Crystal	Case	Functional	Remark	Bond length d(N-H) [angstrom]	N–N bond length [angstrom]	Bond length d(N-Hf) [angstrom]	H···acceptor distance of the hydrogen bond accepted from N [angstrom]	Perpendicular height above the outermost heavy atom of the adsorbate-free substrate [angstrom]
β-Si3N4(0001) surface with 6.0 NH2 and 6.0 NH groups per nm²	N atom (in C6H19HfN4; bonded to H, N and Hf; accepting an H bond from N) of the adsorbed product of the step N-Hf(NEtMe)3* + N2H4 → N-Hf(NEtMe)2(NHNH2)* + HNEtMe (earlier: Hf(NEtMe)4 binds at N-H and loses NEtMe as HNEtMe), at a coverage of 0.67/nm²	r2SCAN+rVV10	the product may have lower forms	1.02	1.43	2.12	2.13	2.2